{"compound": "gaseous C5F10O", "system": "name: perfluoro(3-methyl-2-butanone)", "method": "G0W0@ωB97X-D3(BJ)//ωB97X-D3(BJ)", "remark": "not checked against measurements", "ionization energy of occupied level 12, counted from the highest, degenerate levels grouped [eV]": 20.3, "ionization energy of occupied level 13, counted from the highest, degenerate levels grouped [eV]": 21.2, "ionization energy of occupied level 14, counted from the highest, degenerate levels grouped [eV]": 21.6, "ionization energy of occupied level 15, counted from the highest, degenerate levels grouped [eV]": 21.7, "ionization energy of occupied level 16, counted from the highest, degenerate levels grouped [eV]": 22.6, "ionization energy of occupied level 17, counted from the highest, degenerate levels grouped [eV]": 23.8}
{"compound": "gaseous isoprene", "system": "name: 2-methyl-1,3-butadiene", "method": "G0W0@ωB97X-D3(BJ)//ωB97X-D3(BJ)", "remark": "not checked against measurements", "ionization energy of occupied level 12, counted from the highest, degenerate levels grouped [eV]": 22.4, "ionization energy of occupied level 13, counted from the highest, degenerate levels grouped [eV]": 23.7, "ionization energy of occupied level 14, counted from the highest, degenerate levels grouped [eV]": 25.8}